First-principles data

At the r2SCAN level, In4Sn3 [R-3m] shows a unit-cell parameter a of 4.406 Å, a lattice constant c of 35.70 Å, a density of 6.769 g/cm3 and a ⟨dNN⟩ of 3.023 Å.
According to PBEsol, Rh8Ag [I4/mmm] has a formation energy per atom of 0.28 eV/atom.
According to HSE06, Hf4Ta4MnFe7 [P-43m] has a magnetic moment of 0.22 Bohr magnetons per atom.
According to HSE06, LaP2 [Fm-3m] (remark: without LO-TO splitting) has an ω_max(Γ) of 189 cm-1.